Within hybrid DFT (HSE06), Ga substituting for Cd (site 1 of 4) in Cd6S5Se in R3 (1 in 12) (remark: doubtful: it includes the strain energy of another functional's geometry) is found to have a substitutional energy of 1.2 eV.

Within hybrid DFT (HSE06), V substituting for Si in alpha-cristobalite SiO2 in P41212 (1 in 8) is found to have a substitutional energy of 1.5 eV.

The point defect Ti_Se (site 2 of 2) in beta-SeO2 in Pmc21, no. 26 (1 in every 8 substituted) was studied in DFT (PBEsol) (remark: doubtful: it includes the strain energy of another functional's geometry), where its substitutional energy equals -6.4 eV.

Within r²SCAN+D3(BJ)-ATM, the point defect Bi_Cd in Cu2CdSiS2Se2 in C2, no. 5 (1 in every 4 substituted) (remark: doubtful: it includes the strain energy of another functional's geometry) is found to have a substitutional energy of 2.3 eV.

Within rMS-RPBEl, Sb substituting for Sn in Ti2Sn in P63/mmc (1 in 12) (remark: doubtful: it includes the strain energy of another functional's geometry) is found to have a substitutional energy of -0.1 eV.

The point defect Cd_In in Au3In3Sb in R-3, no. 148 (1 in every 12 substituted) was studied in SevenNet-0 (machine-learned potential), where its substitutional energy equals 0.0 eV.

The point defect Pb_Sb (site 2 of 2) in a sheet of InSbSe (1 in every 12 substituted) was studied in DFT-LDA (remark: doubtful: it includes the strain energy of another functional's geometry), where its substitutional energy equals 1.0 eV.

Within r²SCAN+rVV10, the point defect Cl_F (site 1 of 3) in NiBF5 in C2/c, no. 15 (1 in every 20 substituted) (remark: not the ground state; doubtful: the cell isn't fully relaxed) is found to have a substitutional energy of 2.1 eV.

Within DFT (r2SCAN), S substituting for Sb (site 2 of 2) in In2PSb in P1 (1 in 9) (remark: doubtful) is found to have a substitutional energy of -0.4 eV.

The point defect Te_P in GaAl4P4As in I-4, no. 82 (1 in every 16 substituted) was studied in BLYP (remark: doubtful: it includes the strain energy of another functional's geometry), where its substitutional energy equals 2.0 eV.

N substituting for O (4-fold site) in La2ScPdO6 in C2/m (1 in 18) was studied in SevenNet-0 (machine-learned potential), where its substitutional energy equals 3.9 eV.

The point defect Te_P (8-fold site) in Sr2HgP2 in Cmc21, no. 36 (1 in every 12 substituted) was studied in hybrid DFT (HSE06) (remark: doubtful), where its substitutional energy equals 0.0 eV.

Within vdW-DF2, the point defect Cl_F (site 1 of 3) in CuZnF5 in C2/c, no. 15 (1 in every 20 substituted) (remark: not the ground state; doubtful: it includes the strain energy of another functional's geometry) is found to have a substitutional energy of 1.7 eV.

Ag substituting for Cu in TiCuAl in I4mm (1 in 9) was studied in hybrid DFT (HSE06), where its substitutional energy equals 0.5 eV.

Within DFT (r2SCAN), the point defect Sb_Nb in Zr3Ti2NbN6 in P3m1, no. 156 (1 in every 4 substituted) is found to have a substitutional energy of 6.1 eV.

Within DFT (PBEsol), the point defect Ru_Rh in BiRhF6 in R-3, no. 148 (1 in every 4 substituted) is found to have a substitutional energy of 0.2 eV.

Re substituting for Ge in ZrGeO4 in I41/a (1 in 8) was studied in DFT (r2SCAN), where its substitutional energy equals 3.0 eV.

Within hybrid DFT (HSE06), the point defect Sb_Te (next to 3 Ba, 2 Ca and 1 Sr) in Ba2SrCaTe4 in P2/m, no. 10 (1 in every 16 substituted) (remark: doubtful: it includes the strain energy of another functional's geometry) is found to have a substitutional energy of 2.6 eV.

Within r²SCAN+D3(BJ), the point defect Hg_In (site 3 of 4) in In4Sn3O12 in P1, no. 1 (1 in every 8 substituted) is found to have a substitutional energy of 4.9 eV.

Within DFT (r2SCAN), the point defect Te_Si (site 4 of 5) in SiC in P3m1, no. 156 (1 in every 20 substituted) is found to have a substitutional energy of 7.7 eV.

The point defect Cd_Zn (site 2 of 3) in Ca6Zn5Ga in C2/m, no. 12 (1 in every 15 substituted) was studied in DFT (r2SCAN), where its substitutional energy equals -0.2 eV.

The point defect Bi_Si in SiSb4Te7 in P-3m1, no. 164 (1 in every 4 substituted) was studied in MACE-MPA-0 (machine-learned potential) (remark: doubtful: it includes the strain energy of another functional's geometry), where its substitutional energy equals -0.6 eV.

Within PET-OMat-S (machine-learned potential), the point defect Sn_Al (site 2 of 3) in La2PtCu3Al4 in C222, no. 21 (1 in every 12 substituted) is found to have a substitutional energy of -0.2 eV.

Ni substituting for Co (8-fold site) in Fe2Co3 in I4/mmm (1 in 15) was studied in MACE-MPA-0 (machine-learned potential), where its substitutional energy equals 0.3 eV.

Within DFT-LDA, the point defect Sb_In in Bi2Te3-type In2Te3 (1 in every 14 substituted) (remark: doubtful: it includes the strain energy of another functional's geometry) is found to have a substitutional energy of 0.7 eV.

Within DFT (r2SCAN), Cl substituting for Se (site 1 of 2) in CuBSe2 in Pna21 (1 in 16) is found to have a substitutional energy of 1.2 eV.

Within DFT (PBEsol), the point defect Rh_Cu in delafossite ScCuO2 in R-3m, no. 166 (1 in every 13 substituted) (remark: doubtful) is found to have a substitutional energy of 2.1 eV.

The point defect C_O (4-fold site) in wolframite-type InVO4 (1 in every 32 substituted) was studied in DFT (r2SCAN), where its substitutional energy equals 6.1 eV.

The point defect Ag_Mg in MgHgTe2 in P3m1, no. 156 (1 in every 9 substituted) was studied in DFT-LDA (remark: doubtful: it includes the strain energy of another functional's geometry), where its substitutional energy equals 2.4 eV.

The point defect Pd_Sn in chalcopyrite CdSnP2 in I-42d, no. 122 (1 in every 8 substituted) was studied in vdW-DF3-opt1, where its substitutional energy equals 1.2 eV.

The point defect In_Nb in L12 NbRu3 in Pm-3m, no. 221 (1 in every 8 substituted) was studied in r²SCAN+SOC (remark: doubtful), where its substitutional energy equals 2.0 eV.

The point defect As_Al in MnAl in Pm-3m, no. 221 (1 in every 16 substituted) was studied in DFT (PBEsol), where its substitutional energy equals 0.4 eV.